compound  space group  theory  result
LaRhSr₂  R3m  PET-OMAD-S (machine-learned potential)  modulus of rigidity (Hill average) 8.02 GPa; Young's modulus E in the Hill approximation 20.44 GPa; elastic tensor component C11 34.29 GPa; elastic tensor component C12 7.95 GPa; elastic tensor component C13 4.12 GPa; elastic tensor component C33 34.43 GPa
SSeTeY₂  Cm  MACE-MPA-0+D3(BJ) (machine-learned potential)  modulus of rigidity (Hill average) 13.22 GPa; Young's modulus E in the Hill approximation 34.28 GPa; largest normal-mode wavenumber at the simulation cell's Brillouin-zone center 271.5 1/cm; formation energy referenced to the R3m phases of Y₂SSe₂ and Y₂STe₂ 13.30 meV per atom; Poisson's ratio ν_H in the Hill approximation 0.296
Cd₂Hg₂S₅Zn  Cm  Stillinger-Weber (force field)  modulus of rigidity (Hill average) 28.61 GPa; Young's modulus E in the Hill approximation 74.95 GPa; Poisson's ratio ν_H in the Hill approximation 0.310; longitudinal wave velocity of the polycrystalline aggregate 4.184 km/s; isotropic aggregate V_S 2.197 km/s; θ_D^el 254.1 K
Hg₃MgSTe₃  Pm  DFT-PBEsol  modulus of rigidity (Hill average) 12.89 GPa; Young's modulus E in the Hill approximation 35.04 GPa; largest normal-mode wavenumber at the simulation cell's Brillouin-zone center 314.3 1/cm; Poisson's ratio ν_H in the Hill approximation 0.359; longitudinal wave velocity of the polycrystalline aggregate 2.935 km/s; isotropic aggregate V_S 1.375 km/s
BiSbSeTe₂  R3̄m  MACE-MPA-0+D3(BJ) (machine-learned potential)  modulus of rigidity (Hill average) 18.34 GPa; Young's modulus E in the Hill approximation 46.97 GPa; elastic tensor component C11 69.39 GPa; elastic tensor component C12 22.15 GPa; elastic tensor component C13 26.47 GPa; elastic tensor component C33 40.98 GPa
AgAsBaTe₃  P2₁/m  DFT-PBEsol  modulus of rigidity (Hill average) 17.04 GPa; Young's modulus E in the Hill approximation 43.61 GPa; Poisson's ratio ν_H in the Hill approximation 0.280; longitudinal wave velocity of the polycrystalline aggregate 2.924 km/s; isotropic aggregate V_S 1.616 km/s
Hg4Ag2Pd3  Fmm2  MACE-MPA-0 (machine-learned potential)  modulus of rigidity (Hill average) 20.02 GPa; Young's modulus E in the Hill approximation 55.55 GPa; largest normal-mode wavenumber at the simulation cell's Brillouin-zone center 138.9 1/cm; formation energy referenced to the I4/mmm phases of Hg₄Ag₅ and Hg₄Pd₅ -11.41 meV per atom; Poisson's ratio ν_H in the Hill approximation 0.388; longitudinal wave velocity of the polycrystalline aggregate 2.877 km/s
BaLi₂SSe₂SiTe  Cm  PET-OMat-S (machine-learned potential)  modulus of rigidity (Hill average) 14.82 GPa; Young's modulus E in the Hill approximation 38.33 GPa; largest normal-mode wavenumber at the simulation cell's Brillouin-zone center 479.1 1/cm; formation energy referenced to the Cm phases of Li₂BaSiSSe₃ and Li₂BaSiSTe₃ 4.971 meV per atom; Poisson's ratio ν_H in the Hill approximation 0.293; longitudinal wave velocity of the polycrystalline aggregate 3.620 km/s
HfMg₄Sc₆Zr  I4/mmm  PET-MAD-S 1.6 (machine-learned potential)  modulus of rigidity (Hill average) 24.55 GPa; Young's modulus E in the Hill approximation 63.73 GPa; largest normal-mode wavenumber at the simulation cell's Brillouin-zone center 246.0 1/cm; formation energy referenced to the P4/mmm phases of Mg₂Sc₃Hf and Mg₂Sc₃Zr -0.270 meV per atom; Poisson's ratio ν_H in the Hill approximation 0.298; longitudinal wave velocity of the polycrystalline aggregate 4.790 km/s
BiSbSc₂Se₆  Cm  r2SCAN+D3(BJ)  modulus of rigidity (Hill average) 22.55 GPa; Young's modulus E in the Hill approximation 56.20 GPa; formation energy referenced to the R3m phases of ScBiSe₃ and ScSbSe₃ -1.532 meV per atom; Poisson's ratio ν_H in the Hill approximation 0.246
CaSc₂Zn₉  C2/m  MACE-MPA-0 (machine-learned potential)  modulus of rigidity (Hill average) 37.99 GPa; Young's modulus E in the Hill approximation 96.42 GPa; elastic tensor component C11 113.7 GPa; elastic tensor component C12 41.76 GPa; elastic tensor component C13 46.04 GPa; elastic tensor component C33 133.4 GPa
In3PAs2  Imm2  DFT-PBEsol  modulus of rigidity (Hill average) 28.04 GPa; Young's modulus E in the Hill approximation 72.58 GPa; Poisson's ratio ν_H in the Hill approximation 0.294; estimated Vickers hardness (empirical correlation) 4.233 GPa; longitudinal wave velocity of the polycrystalline aggregate 4.248 km/s; isotropic aggregate V_S 2.293 km/s
MgY₂Zn₄  C2/m  PET-MAD-S 1.6 (machine-learned potential)  modulus of rigidity (Hill average) 32.97 GPa; Young's modulus E in the Hill approximation 83.95 GPa; Poisson's ratio ν_H in the Hill approximation 0.273; longitudinal wave velocity of the polycrystalline aggregate 4.375 km/s; isotropic aggregate V_S 2.444 km/s; θ_D^el 298.8 K
V2Al3  P4132  PET-OMat-S (machine-learned potential)  modulus of rigidity (Hill average) 63.50 GPa; Young's modulus E in the Hill approximation 163.3 GPa; elastic tensor component C11 206.6 GPa; elastic tensor component C12 86.94 GPa; elastic tensor component C44 66.09 GPa; Poisson's ratio ν_H in the Hill approximation 0.285
GeK₂MgS₄  C2  DFT-PBEsol  modulus of rigidity (Hill average) 10.59 GPa; Young's modulus E in the Hill approximation 28.14 GPa; Poisson's ratio ν_H in the Hill approximation 0.328; longitudinal wave velocity of the polycrystalline aggregate 4.114 km/s; isotropic aggregate V_S 2.081 km/s
Ag₂LaY  Fm3̄m  PET-MAD-S 1.6 (machine-learned potential)  modulus of rigidity (Hill average) 17.23 GPa; Young's modulus E in the Hill approximation 46.73 GPa; elastic tensor component C11 69.94 GPa; elastic tensor component C12 46.20 GPa; elastic tensor component C44 22.13 GPa; Poisson's ratio ν_H in the Hill approximation 0.356